Computed values

At the GGA-PBE level, the (100) surface of Pa3Np (Pm-3m) shows a work function Φ of 3.41 eV.

According to GGA-PBE, Y3ThN4(01-18) (R-3m) has a work function Φ of 1.84 eV.

At the r2SCAN+rVV10 level, LuHfH4(112) (P4/mmm) shows a work function Φ of 2.72 eV.

According to GGA-PBE, Pd2B2O(100) (I4/mmm) has a work function Φ of 4.14 eV.

At the GGA-PBE level, La2Tl(001) (I4/mmm) shows a work function Φ of 2.70 eV.

According to r²SCAN, the (110) surface of La2MgGe2 (P4/mbm) has a work function Φ of 3.12 eV.

According to r²SCAN, BaIrB2(100) (Amm2) has a work function Φ of 1.24 eV.

According to r2SCAN+rVV10, the (10-14) surface of V2CN (R-3m) has a work function Φ of 4.04 eV.

According to GGA-PBE, ThSi2-type BaGe2(101) (I41/amd) has a work function Φ of 2.23 eV.

According to r²SCAN, AcPd2B(001) (Cmcm) has a work function Φ of 1.97 eV.

According to r²SCAN, V6Au6Al2C3(0001) (P-3m1) has a work function Φ of 5.11 eV.

At the GGA-PBE level, Ba2Pt2Cd(001) (Immm) shows a work function Φ of 1.96 eV.